Task: estimate the HSE06 result for a substitutional W impurity (W_Si) in diamond cubic Si [Fd-3m] (charge -1, spin 1/2, about D2d symmetry, nucleus: Si with 4 Si at 2.35 to 2.36 Å, 3.88 Å from the atom with the most spin, mean of 8 alike) (remark: the isotropic part lacks core polarization).
Answer: weakest principal silicon-29 hyperfine coupling -0.04 MHz, intermediate-magnitude principal value of the ²⁹Si hyperfine tensor -0.09 MHz and silicon-29 hyperfine interaction along the principal axis of strongest coupling -2.51 MHz